Calculated properties

bare TiN(100), reaction [CH3O]* + Ru(chd)(CO)3 → [CH3O]Ru(chd)(CO)2* + CO (Ru(chd)(CO)3 = tricarbonyl(1,3-cyclohexadiene)ruthenium) at a full inhibitor layer of trimethoxy(propyl)silane (bound by Si(nPr)(OMe)3 → SiC5H13O2* + CH3O*; 1.7 per nm²), less one molecule per cell,, 1.78 nm² cell, gas at 10 Pa | transition-state theory on rev-vdW-DF2//r2SCAN+rVV10 (remark: not checked against measurements; a spectator ligand has slipped on or left its metal; with estimated vibrations) | log10(k/s⁻¹) from the adsorbed state at 250 °C -13.9
amorphous HfO2 with 6.7 OH per nm², tetrakis(dimethylamido)hafnium adsorbed on a full inhibitor layer of dichlorodimethylsilane (bound by SiMe2Cl2 + H* → SiC2H6Cl* + HCl; 3.3 per nm²), 1.19 nm² cell | ωB97M-V//r2SCAN+rVV10 (remark: not checked against measurements; one patch of a glass that a learned potential made) | non-dissociative adsorption energy (negative if bound) -0.93 eV
Si-OH/Ge-H-terminated Si₀.₅Ge₀.₅(100), every dimer having OH on its Si and H on its Ge, on alternate sides of the row, reaction Ge-H* + Ru(tmm)(CO)3 → Ge-Ru(CO)3(tmm·H)* (Ru(tmm)(CO)3 = tricarbonyl(trimethylenemethane)ruthenium) at a full inhibitor layer of (dimethylamino)trimethylsilane (bound by SiMe3(NMe2) + H* → SiC3H9* + C2H7N; 3.3 per nm²), 1.22 nm² cell, gas at 10 Pa | transition-state theory on HSE06-D3(BJ)//r2SCAN+rVV10 (remark: not checked against measurements; a structure isn't fully relaxed; from a constrained structure, not a true saddle; one random arrangement of the alloy; the final products' energy is unknown; with estimated vibrations) | log₁₀ of the net reaction rate per surface site (s⁻¹) at 150 °C, side reactions ignored -50.4 | log₁₀ of the net reaction rate per surface site (s⁻¹) at 250 °C, side reactions ignored -41.0 | log₁₀ of the net reaction rate per surface site (s⁻¹) at 350 °C, side reactions ignored -34.5
amorphous SiO2 with 4.1 OH per nm², TiBr4 adsorbed on a full inhibitor layer of (dimethylamino)trimethylsilane (bound by SiMe3(NMe2) + H* → SiC3H9* + C2H7N; 2.8 per nm²), less one molecule per cell,, 1.45 nm² cell, gas at 10 Pa | transition-state theory on optB88-vdW//r2SCAN+rVV10 (remark: not checked against measurements; one patch of a glass that a learned potential made; the slab has a lower form; with estimated vibrations) | log₁₀ of the equilibrium fractional surface coverage of the undissociated molecule at 400 °C, reactions excluded -8.6
bare (110) face of NiAl, reaction C4H9S* → C4H9* + S* at a full inhibitor layer of butanethiol (bound by BuSH → C4H9S* + ½ H2; 6.5 per nm²), 0.92 nm² cell | RPBE//r2SCAN+rVV10 (remark: r2SCAN+rVV10 missed its lab check on layers' densities and losses) | energy barrier to reaction 1.14 eV
pristine Ru(0001), dicobalt hexacarbonyl tert-butylacetylene adsorbed on a full inhibitor layer of (dimethylamino)trimethylsilane (bound by SiMe3(NMe2) → SiC5H14N* + ½ H2; 1.9 per nm²), less one molecule per cell,, 1.57 nm² cell | transition-state theory on r2SCAN+rVV10 (remark: not checked against measurements; with estimated vibrations) | Arrhenius activation energy for molecular desorption (250 °C) 7.84 eV | log10 of the pre-exponential factor for molecular desorption in s⁻¹ at 250 °C 22.6 | log10 of the molecular desorption rate constant in s⁻¹ at 150 °C -70.7 | log10 of the molecular desorption rate constant in s⁻¹ at 250 °C -52.9 | log10 of the molecular desorption rate constant in s⁻¹ at 350 °C -40.8
amorphous WO3 with 4.1 OH per nm² (a model of tungsten's native oxide), carrying the product of O-H* + MoCp2H2 → O-MoH2(C5H5)* + CpH, reaction MoH2(C5H5)* + H2 → MoH3* + CpH, 1.46 nm² cell | r2SCAN+rVV10 (remark: not checked against measurements; one patch of a glass that a learned potential made) | E(separated products) − E(separated reactants) 1.83 eV
pristine Co(0001), reaction Hf(NMe2)4 → C8H23HfN4* + H* (by C-H scission; Hf(NMe2)4 = tetrakis(dimethylamido)hafnium) at a full inhibitor layer of butanal (bound by butanal → C4H7O* + ½ H2; 6.1 per nm²), less one molecule per cell,, 1.47 nm² cell, gas at 10 Pa | transition-state theory on r2SCAN+rVV10 (remark: not checked against measurements; an unconfirmed saddle; the inhibitors move aside, over an unknown barrier; the reference layer relaxed to a lower form; with estimated vibrations) | Arrhenius activation energy referenced to the adsorbed state at 250 °C 1.75 eV | log10 of the prefactor of the reaction from the adsorbed state in s⁻¹ at 250 °C 9.9 | log10(k/s⁻¹) from the adsorbed state at 250 °C -7.0 | log10 of the reaction probability per surface collision at 250 °C -21.8
tungsten (110) surface with an ordered (2×1) oxygen adlayer in three-fold hollows at half-monolayer coverage, tricarbonyl(trimethylenemethane)ruthenium adsorbed on a full inhibitor layer of (dimethylamino)trimethylsilane (bound by SiMe3(NMe2) → SiC3H9* + C2H6N*; 1.2 per nm²), 1.70 nm² cell | rev-vdW-DF2//r2SCAN+rVV10 (remark: not checked against measurements; the inhibitors move aside, over an unknown barrier) | non-dissociative adsorption energy (negative if bound) -0.45 eV
pristine Cu(100), reaction Ru(EtCp)2 → C14H17Ru* + H* (by C-H scission; Ru(EtCp)2 = bis(ethylcyclopentadienyl)ruthenium), 1.01 nm² cell | r2SCAN+rVV10 (remark: not checked against measurements) | ΔE_rxn (separated reactants → adsorbed products) -1.18 eV
4H-SiC(0001), with one H on each top Si atom, tetrakis(tert-butoxo)hafnium adsorbed, 1.56 nm² cell, gas at 10 Pa | transition-state theory on r2SCAN+rVV10 (remark: not checked against measurements; on the hexagonally stacked one of this polytype's two terraces) | log₁₀ of the equilibrium fractional surface coverage of the undissociated molecule at 250 °C, reactions excluded -9.2
amorphous-like RuO₂ layer on Ru(0001) with 3.8 surface OH per nm² (modelling Ru's native oxide), reaction O-H* + Ru(EtCp)2 → O-Ru(EtCp)* + EtCpH (Ru(EtCp)2 = bis(ethylcyclopentadienyl)ruthenium) at a full inhibitor layer of bis(dimethylamino)dimethylsilane (bound by SiMe2(NMe2)2 + H* → SiC4H12N* + C2H7N; 1.9 per nm²), less one molecule per cell,, 1.57 nm² cell | rev-vdW-DF2//r2SCAN+rVV10 (remark: not checked against measurements; its electronic state is in doubt; one patch of a glass that a learned potential made) | E_TS − E(separated reactants) 0.87 eV | barrier height measured from the adsorbed state 1.71 eV | transition-state energy difference between the inhibited and uninhibited surfaces (inhibited − uninhibited, each at its best site) 0.41 eV | ΔE_rxn (separated reactants → adsorbed products) 0.54 eV | E(separated products) − E(separated reactants) 0.49 eV
2×1-reconstructed Ge(100) with both atoms of each dimer terminated by one H apiece, reaction Ge-H* + MoOCl4 → Ge-(MoOCl4·H)*, 1.28 nm² cell, gas at 10 Pa | transition-state theory on r2SCAN+rVV10 (remark: this method missed its lab check on sticking probabilities; a higher saddle may lie on the way; an electron probably moves on adsorption; with estimated vibrations) | log10 of the prefactor of the reaction from the adsorbed state in s⁻¹ at 250 °C 12.1 | log10(k/s⁻¹) from the adsorbed state at 250 °C 2.2
β-Si3N4(0001) with 6.0 OH and 6.0 NH per nm², carrying the product of O-H* + Mo(NtBu)2(NMe2)2 → O-Mo(NtBu)2(NMe2)* + HNMe2, reaction Mo(NtBu)2(NMe2)* + H2 → MoH(NtBu)2* + HNMe2, 1.50 nm² cell | optB88-vdW//r2SCAN+rVV10 (remark: not checked against measurements; the adsorbed and transition states count from slightly different forms of the surface; the precursor's own reaction is doubtful; the reference surface relaxed to a lower form; the slab has a lower form) | barrier height measured from the adsorbed state 1.55 eV
model of the native oxide film on cobalt, wurtzite CoO(0001) with bridging OH at a surface density of 5.7 nm⁻², reaction HfCl4 → HfCl3* + Cl* at a full inhibitor layer of butylphosphonic acid (bound by BuPO3H2 → PC4H10O3* + H*; 2.8 per nm²), less one molecule per cell,, 1.40 nm² cell | optB88-vdW//r2SCAN+rVV10 (remark: not checked against measurements; in the adsorbed product the ligand only bridges to the surface; this method nearly closes the oxide's gap) | ΔE_rxn (separated reactants → adsorbed products) -2.84 eV
AlN(0001), with NH2 on three in four of the top Al atoms and NH3 on the rest, carrying the product of N-H* + Ru(EtCp)(dmpd) → N-Ru(EtCp)* + Hdmpd, reaction Ru(EtCp)* + H2 → RuH* + EtCpH, 1.00 nm² cell | optB88-vdW//r2SCAN+rVV10 (remark: not checked against measurements; a lower path may exist; a structure isn't fully relaxed; the polar slab has an unscreened field; the precursor's own reaction is doubtful; the saddle covers only part of the step; the saddle may be that of another motion) | barrier height measured from the adsorbed state 1.99 eV | E_TS − E(separated reactants) 1.82 eV
amorphous MoO3 with 4.1 OH per nm² (a model of molybdenum's native oxide), reaction [C5H4N]H* + HfCl4 → [C5H4N]HfCl3* + HCl at a full inhibitor layer of pyridine (bound by pyridine → C5H4N* + H*; 2.0 per nm²), 1.46 nm² cell, gas at 10 Pa | transition-state theory on r2SCAN+rVV10 (remark: not checked against measurements; from a constrained structure, not a true saddle; its electronic state is in doubt; one patch of a glass that a learned potential made; with estimated vibrations) | log10(k/s⁻¹) from the adsorbed state at 250 °C -8.7
amorphous Al₂O₃ film surface with an areal OH density of 7.2/nm², diethylzinc adsorbed on a full inhibitor layer of (dimethylamino)trimethylsilane (bound by SiMe3(NMe2) + H* → SiC3H9* + C2H7N; 2.7 per nm²), 1.11 nm² cell | r2SCAN+rVV10 (remark: one patch of a glass that a learned potential made; the slab has a lower form) | shortest distance from the molecule's Zn to an inhibitor's H 2.69 Å | precursor Zn height above the top non-hydrogen atom of the undisturbed layer -0.3 Å | net charge of the adsorbed molecule by Bader charge analysis 0.01 e
2×1-reconstructed Si(100) with both atoms of each dimer terminated by one Cl apiece, reaction Cl* + Si3H8 → H* + SiH(SiH3)2Cl, 1.18 nm² cell | HSE06-D3(BJ)//r2SCAN+rVV10 (remark: not checked against measurements) | ΔE_rxn (separated reactants → adsorbed products) -0.48 eV | E(separated products) − E(separated reactants) 0.06 eV | desorption energy of the gaseous by-product 0.54 eV
bare tetragonal W2N(001), of the β-Mo2N type, reaction Hf(NMe2)4 → Hf(NMe2)3* + NMe2* (Hf(NMe2)4 = tetrakis(dimethylamido)hafnium), 1.46 nm² cell, gas at 10 Pa | transition-state theory on rev-vdW-DF2//r2SCAN+rVV10 (remark: this method missed its lab check on sticking probabilities; its electronic state is in doubt; the product can fall back, so it assumes a further step that takes 1 s; the saddle may be that of another motion; the slab has a lower form; with estimated vibrations) | log₁₀ of the net reaction rate per surface site (s⁻¹) at 150 °C, side reactions ignored -2.2 | log₁₀ of the net reaction rate per surface site (s⁻¹) at 250 °C, side reactions ignored -1.9 | log₁₀ of the net reaction rate per surface site (s⁻¹) at 350 °C, side reactions ignored -1.6 | log₁₀ of the net reaction rate per surface site (s⁻¹) at 450 °C, side reactions ignored -1.4
pristine Mo(110), reaction C3H10NSi* → CH3* + C2H7NSi* at a full inhibitor layer of hexamethyldisilazane (bound by SiMe3(NHSiMe3) → SiC3H10N* + SiC3H9*; 1.3 per nm²), 1.54 nm² cell | optB88-vdW//r2SCAN+rVV10 (remark: r2SCAN+rVV10 missed its lab check on layers' densities and losses) | energy barrier to reaction 1.04 eV
bare cubic TaN(100), distorted, reaction C2H3O2* → CH3* + CO2 at a full inhibitor layer of acetic acid (bound by AcOH → C2H3O2* + ½ H2; 5.2 per nm²), 1.54 nm² cell | transition-state theory on r2SCAN+rVV10 (remark: this method missed its lab check on layers' densities and losses; a higher saddle may lie on the way; a structure isn't fully relaxed; faster ways of decomposing weren't searched; the ideal slab's distortion is peculiar to this cell; with estimated vibrations) | log₁₀ of the net reaction rate per surface site (s⁻¹) at 150 °C, side reactions ignored -19.0 | log₁₀ of the net reaction rate per surface site (s⁻¹) at 250 °C, side reactions ignored -12.8 | log₁₀ of the net reaction rate per surface site (s⁻¹) at 350 °C, side reactions ignored -8.5 | log₁₀ of the net reaction rate per surface site (s⁻¹) at 450 °C, side reactions ignored -5.5